Simulation summary

Bi1 Br1 Mg1 O2 [Amm2] | HSE06 | computed bandgap 3.53 eV
Bi1 Nb1 O6 Ra2 [Cm] | HSE06 | computed smallest valence-to-conduction band separation at the same k-point 3.24 eV | calculated density 8.45 g/cm3 | energy above the convex hull of competing phases 39 meV per atom